Calculations on tetragonal potassium tetrafluoroiodate [I4/mcm] with GGA-PBE yield a mass density of 3.25 g/cm3 and a cohesive energy of the solid of 3.09 eV/atom. Calculations on monoclinic Al2SiO2N2 [P21/m] with GGA-PBE yield a bulk modulus K of 162 GPa.